First-principles data

Within DFT-r2SCAN, a (1 1 0)-oriented tetragonal MnFe₄B₂P surface in I4/mcm, no. 140 (terminated by 2 Fe, with Mn₂P₂ beneath and, on the other side, B-terminated, with Fe₄B₂ beneath) is found to have an average surface energy of 2.27 J/m² and a mean tensile surface stress τ (in-plane average) of 3.3 N/m.
a (1 0 0)-oriented orthorhombic ScPtGe surface in Pnma, no. 62 (terminated by 2 Sc, with PtGe beneath and, on the other side, PtGe-terminated, with PtGe beneath) was studied in DFT-r2SCAN, where its average surface energy equals 1.63 J/m² and its mean tensile surface stress τ (in-plane average) equals 0.6 N/m.
Within DFT-r2SCAN, a (0 0 1)-oriented tetragonal NiScON surface in P4/mmm, no. 123 (ScN-terminated, with NiO beneath and, on the other side, NiO-terminated, with ScN beneath) is found to have an average surface energy of 1.44 J/m², an occupied surface-state level above the bulk VBM of 0.17 eV, an energy of the lowest unoccupied surface state below the CBM of 0.11 eV and a mean tensile surface stress τ (in-plane average) of 3.5 N/m.
The (1 1 0) surface plane of coldwellite (Pd₃Ag₂S) (Ag₂S-terminated, with 2 Pd beneath and, on the other side, terminated by 2 Ag, with 2 Pd beneath) was studied in DFT-r2SCAN, where its average surface energy equals 1.02 J/m² and its mean tensile surface stress τ (in-plane average) equals 1.2 N/m.
a (112̄0)-oriented rhombohedral Mg₂InTaO₆ surface in R3, no. 146 (O-terminated, with 2 O beneath and, on the other side, terminated by 2 O, with O beneath) was studied in DFT-r2SCAN, where its average surface energy equals 1.58 J/m², its occupied surface-state level above the bulk VBM equals 0.82 eV, its energy of the lowest unoccupied surface state below the CBM equals 0.43 eV and its mean tensile surface stress τ (in-plane average) equals 1.0 N/m.
a (1 1 0)-oriented cubic TiW₇ surface in Im3̄m, no. 229 (terminated by 4 W, with TiW₃ beneath and, on the other side, TiW₃-terminated, with 4 W beneath) was studied in DFT-r2SCAN, where its average surface energy equals 3.37 J/m² and its mean tensile surface stress τ (in-plane average) equals 4.5 N/m.
Within DFT-r2SCAN, a (2 2 1)-oriented monoclinic Cu₃AsSeS₃ surface in Cm, no. 8 (Cu₃AsSeS₃-terminated, with Cu₃AsSeS₃ beneath) is found to have an average surface energy of 0.32 J/m² and a mean tensile surface stress τ (in-plane average) of 0.4 N/m.
Within DFT-r2SCAN, a (0 0 1)-oriented orthorhombic Y₂Ni₂In surface in Cmmm, no. 65 (Ni₂In-terminated, with 2 Y beneath and, on the other side, terminated by 2 Y, with Ni₂In beneath) is found to have an average surface energy of 1.52 J/m² and a mean tensile surface stress τ (in-plane average) of 1.1 N/m.
Within DFT-r2SCAN, a (1 1 0)-oriented orthorhombic AgNb₃O₈ surface in Ibam, no. 72 (O-terminated, with O and 2 O beneath and, on the other side, terminated by 3 O, with Ag₂Nb₂ beneath) is found to have an average surface energy of 1.03 J/m², an occupied surface-state level above the bulk VBM of 0.20 eV and a mean tensile surface stress τ (in-plane average) of 2.8 N/m.
a (101̄0)-oriented hexagonal Li₄Ba surface in P6₃/mmc, no. 194 (terminated by a half-occupied layer of Li, with Li, 4 Li, 2 Li, Ba, 2 Li, Ba, 2 Li, 4 Li, Li, 4 Li and 2 Ba beneath and, on the other side, terminated by a half-occupied layer of Li, with 2 Ba, 2 Ba, 4 Li and Li beneath) was studied in DFT-r2SCAN, where its average surface energy equals 0.44 J/m² and its mean tensile surface stress τ (in-plane average) equals 0.1 N/m.
Within DFT-r2SCAN, a (0001)-oriented hexagonal DyMn₆Sn₆ surface in P6/mmm, no. 191 (terminated by 2 Sn, with Sn beneath and, on the other side, Sn-terminated, with 3 Mn beneath) is found to have an average surface energy of 0.84 J/m² and a mean tensile surface stress τ (in-plane average) of 1.5 N/m.
Within DFT-r2SCAN, a (0 0 1)-oriented tetragonal SrMnRhGe₂ surface in I4̄m2, no. 119 (terminated by a half-occupied layer of Sr, with Ge beneath) is found to have an average surface energy of 1.10 J/m² and a mean tensile surface stress τ (in-plane average) of 0.8 N/m.
Within r2SCAN+rVV10, a (0 0 1)-oriented monoclinic Ba₈AgN₂ surface in C2/m, no. 12 (Ag-terminated, with 3 Ba beneath and, on the other side, terminated by 3 Ba, with Ba beneath) is found to have an average surface energy of 0.33 J/m² and a mean tensile surface stress τ (in-plane average) of 0.0 N/m.
Within DFT-r2SCAN, a (0001)-oriented rhombohedral Ta₂GaC surface in R3m, no. 160 (Ga-terminated, with Ta and C beneath and, on the other side, Ta-terminated, with C beneath) is found to have an average surface energy of 2.56 J/m² and a mean tensile surface stress τ (in-plane average) of 1.4 N/m.
The (101) surface of BaGe2P2 in P42mc (ending in 2 Ge over Ge and BaP2 and, on the other side, ending in Ba2Ge over BaP4) was studied in DFT-r2SCAN, where its average surface energy equals 0.71 J/m², its energy of the lowest unoccupied surface state below the CBM equals 0.46 eV and its mean tensile surface stress τ (in-plane average) equals 0.3 N/m.
a (0 0 1)-oriented tetragonal La₂PdAu₃Ge₄ surface in P4mm, no. 99 (La-terminated, with Au beneath and, on the other side, Ge-terminated, with 2 Au beneath) was studied in DFT-r2SCAN, where its average surface energy equals 1.29 J/m² and its mean tensile surface stress τ (in-plane average) equals 0.7 N/m.